Simulation summary

compound	symmetry	system	method	remark	result
monoclinic hafnium(IV) oxide	P2_1/c, monoclinic	pair made of Si incorporated on the Hf sublattice and the O vacancy (Si_Hf–V_O), 3-coordinate O site, mean O–Hf bond length 2.08 Å, spin-only moments 0 μB (charge 0) and 1 μB (charge -1)	HSE06 hybrid DFT	one vibration describes it poorly; such values missed their lab check	Huang-Rhys parameter for charge state 0, from the relaxed geometry of charge state -1 22; effective phonon energy ħΩ in charge state 0, along the 0/-1 configuration coordinate 48 meV; effective phonon energy ħΩ in charge state -1, along the 0/-1 configuration coordinate 25 meV
monoclinic zirconium(IV) oxide	-	Pd incorporated on the Zr sublattice (Pd_Zr), net spin moment: 1 μB for charge -3, 0 μB for charge -4	r2SCAN meta-GGA	it has rearranged away from the named sites; a lower electronic state was found; one vibration describes it poorly; such values missed their lab check	Huang-Rhys parameter for charge state -3, from the relaxed geometry of charge state -4 73; effective phonon energy ħΩ in charge state -3, along the -3/-4 configuration coordinate 21 meV; Huang-Rhys parameter for charge state -4, from the relaxed geometry of charge state -3 54; effective phonon energy ħΩ in charge state -4, along the -3/-4 configuration coordinate 22 meV
β-Ga2O3	C2/m	interstitial H next to interstitial O, net spin 0 μB at charge +1 and 1 μB at charge 0	HSE06 hybrid DFT	a lower electronic state was found; one charge is never the lowest (negative U); one vibration describes it poorly; such values missed their lab check	Huang-Rhys parameter for charge state +1, from the relaxed geometry of charge state 0 74; effective phonon energy ħΩ in charge state +1, along the +1/0 configuration coordinate 41 meV; effective phonon energy ħΩ in charge state 0, along the +1/0 configuration coordinate 43 meV
HfZrO4 (hafnium zirconate)	Pc, monoclinic	Hf vacancy (V_Hf), overall spin moment 0 μB when the defect charge is -2, 1 μB when it is -3, metastable arrangement when it is -3	HSE06 hybrid DFT	a lower electronic state was found; one charge is never the lowest (negative U); one vibration describes it poorly; from an extrapolated curve; such values missed their lab check	Huang-Rhys parameter for charge state -3, from the relaxed geometry of charge state -2 87
cubic cadmium(II) telluride	-	Te vacancy (V_Te), net spin moment: 1 μB for charge +1, 0 μB for charge 0	HSE06 hybrid DFT	one charge is never the lowest (negative U); one vibration describes it poorly; such values missed their lab check	Huang-Rhys parameter for charge state +1, from the relaxed geometry of charge state 0 120; effective phonon energy ħΩ in charge state +1, along the +1/0 configuration coordinate 5 meV; Huang-Rhys parameter for charge state 0, from the relaxed geometry of charge state +1 86; effective phonon energy ħΩ in charge state 0, along the +1/0 configuration coordinate 13 meV
quartz (silicon(IV) oxide)	P3_221, trigonal	pair made of C incorporated on the Si sublattice and the O vacancy (C_Si–V_O), overall spin moment 1 μB when the defect charge is +1, 0 μB when it is 0, metastable arrangement when it is +1	DD-r2SCAN	one charge is never the lowest (negative U); one vibration describes it poorly; such values missed their lab check	Huang-Rhys parameter for charge state +1, from the relaxed geometry of charge state 0 170; effective phonon energy ħΩ in charge state +1, along the +1/0 configuration coordinate 21 meV; Huang-Rhys parameter for charge state 0, from the relaxed geometry of charge state +1 84; effective phonon energy ħΩ in charge state 0, along the +1/0 configuration coordinate 35 meV; free-to-bound emission linewidth at 0 K (hole capture in charge state 0) 0.63 eV
diamond (carbon)	-	pair made of B on a lattice site and the H interstitial (B_C–H_i), net spin moment: 0 μB for charge 0, 1 μB for charge -1	r2SCAN meta-GGA	the pair isn't bound at some charges; one vibration describes it poorly; such values missed their lab check	Huang-Rhys parameter for charge state 0, from the relaxed geometry of charge state -1 8.7; effective phonon energy ħΩ in charge state 0, along the 0/-1 configuration coordinate 165 meV; effective phonon energy ħΩ in charge state -1, along the 0/-1 configuration coordinate 142 meV
wurtzite GaN	P63mc	Ca on Ga's site next to P on N's site, net spin 0 μB at charge +1 and 1 μB at charge 0, in a metastable form at charge 0	DD-r2SCAN	a lower electronic state was found; one vibration describes it poorly; such values missed their lab check	Huang-Rhys parameter for charge state +1, from the relaxed geometry of charge state 0 34; effective phonon energy ħΩ in charge state +1, along the +1/0 configuration coordinate 46 meV; Huang-Rhys parameter for charge state 0, from the relaxed geometry of charge state +1 73; effective phonon energy ħΩ in charge state 0, along the +1/0 configuration coordinate 31 meV